DFT results

| Crystal | Case | Theory | Remark | (+1/0) charge transition level above the VBM of Si0.25Ge0.75 [eV] |
|---|---|---|---|---|
| Ge dangling bond with two Ge and one Si back-bond near the SiO2/Si0.25Ge0.75(001) interface, the Si0.25Ge0.75 relaxed | 0.5 Å into the Si0.25Ge0.75 from interface 2 | r²SCAN | one site in one model; one charge is only metastable; the same calculation in HSE06 failed its lab check on Si and SiC | -0.54 |